{"formula": "trigonal Al5ScN6", "sg": "P3m1", "case": "biaxially strained by -3% in the (0001) plane", "xc": "PET-OMAD-S (machine-learned potential)", "atomic volume [Å³/atom]": 10.6}
{"formula": "tetragonal PbGe5", "sg": "P-4m2", "xc": "r²SCAN", "calculated band gap E_g [eV]": 0.00}
{"formula": "trigonal MgRbTeI", "sg": "P3m1", "xc": "HSE06", "calculated band gap E_g [eV]": 3.27}
{"formula": "cubic CuLaAl2", "sg": "F-43m", "case": "cell parameters taken from Mg2LaCu", "xc": "r²SCAN", "mean nearest-neighbour distance [angstrom]": 3.093, "average distance from the Al site to its 8 nearest neighbors [angstrom]": 3.093}